Simulation summary

diamond (C), (110) surface, H-terminated 6.3 Å slab | HSE06@PBE | ionization potential: 3.89 eV
Cd₂MgS₃ [No. 156], (112̄0) surface, slab thickness = 8.2 Å | TPSS | ionization potential: 6.19 eV
BiSbSe₂Te, two-dimensional (2D) nanosheet | SCAN | ionization potential: 5.84 eV
Cd₂HgSSe₂ [No. 44], (100) surface, slab thickness = 8.5 Å | DFT-PBEsol | ionization potential: 5.65 eV